{"compound": "ordered MgTe0.2S0.8", "space_group": "I4/mmm, no. 139", "method": "DFT-r2SCAN", "density [g/cm^3]": 3.21, "energy above the lowest-energy combination of other phases [meV atom⁻¹]": 97, "cohesive energy of the solid [eV atom⁻¹]": 3.72}
{"compound": "ordered AlSb0.5As0.5(103) surface", "space_group": "I-42d, no. 122", "method": "r2SCAN+rVV10", "surface formation energy [J m⁻²]": 1.01}
{"compound": "nickelskutterudite (NiAs3)", "space_group": "Im-3", "method": "PBEsol+DMFT at 600 K with a fixed double counting", "percentage of magnetic-ion-derived states at the poorer edge of the DMFT gap Eg, reported as 0 if Eg is zero or set by a wide band [%]": 0.00}
{"compound": "LaNiAs2", "space_group": "P4/nmm, no. 129", "method": "DFT-r2SCAN", "density [g/cm^3]": 7.05, "energy above the lowest-energy combination of other phases [meV atom⁻¹]": 71, "cohesive energy of the solid [eV atom⁻¹]": 4.58, "electronic density of states at the Fermi level N(EF) [per eV per atom]": 0.83}
{"compound": "PbTiO3", "space_group": "R-3", "method": "AMSET (on r2SCAN's bands)", "μn in the cell [cm²/Vs]": 27.1, "hole mobility in the cell [cm²/Vs]": 87.9}
{"compound": "BaMgO2", "space_group": "P3121, no. 152", "method": "DFT-r2SCAN", "enthalpy of formation [eV atom⁻¹]": -2.81}
{"compound": "ErZnAsO(102) surface", "space_group": "P4/nmm, no. 129", "method": "DFT-r2SCAN", "surface formation energy [J m⁻²]": 0.76}
{"compound": "Mn2VAl", "space_group": "Fm-3m, no. 225", "method": "DFT-r2SCAN", "incompressibility [GPa]": 106}
{"compound": "rock-salt YSb", "space_group": "Fm-3m", "method": "DFT-r2SCAN", "shear modulus μ [GPa]": 40, "Young's modulus (Y) [GPa]": 100}
{"compound": "ZrSnO4(100) surface", "space_group": "Cmmm, no. 65", "method": "DFT-r2SCAN", "surface formation energy [J m⁻²]": 1.15}
{"compound": "tetragonal TlInSe2", "space_group": "I4/mcm", "method": "a learned potential, Reuss's bound at 300 K, on a structure that the potential relaxed and DFT didn't", "MLIP-predicted bulk modulus (Reuss average) at 300 K [GPa]": 29.6}
{"compound": "Ca2NiAlO5", "space_group": "Ima2, no. 46", "method": "DFT-r2SCAN", "density [g/cm^3]": 3.96, "energy above the lowest-energy combination of other phases [meV atom⁻¹]": 17, "cohesive energy of the solid [eV atom⁻¹]": 5.63, "electronic density of states at the Fermi level N(EF) [per eV per atom]": 0.08}
{"compound": "CaCuAs", "space_group": "P63/mmc, no. 194", "method": "r2SCAN+rVV10", "enthalpy of formation [eV atom⁻¹]": -0.95}
{"compound": "Cu3VO6", "space_group": "Cmc21, no. 36", "method": "r2SCAN+U", "incompressibility [GPa]": 59}
{"compound": "Nb2B3", "space_group": "Cmcm, no. 63", "method": "DFT-r2SCAN", "atomic volume [Å³/atom]": 10.1}
{"compound": "SrIr2P2", "space_group": "P3221, no. 154", "method": "DFT-r2SCAN", "atomic volume [Å³/atom]": 18.6}